1. ordered GaAs0.75Sb0.25 (space group Cm), (001)-plane biaxial strain: +1.5%: GFN1-xTB (tight binding) volume per atom 26 A^3/atom
2. AsGa3P2 (space group P3m1): LDA volume per atom 21 A^3/atom
3. AuTe2Tl (space group I-4m2), -2.25% (001) biaxial strain, out-of-plane dimension fixed: PBEsol min. optical phonon freq. at Γ (imag. as negative) 44.29 cm^-1
4. AlCTi2 MAX phase: PBEsol (remark: doubtful: it includes the strain energy of another functional's geometry) E_form -0.8 eV per atom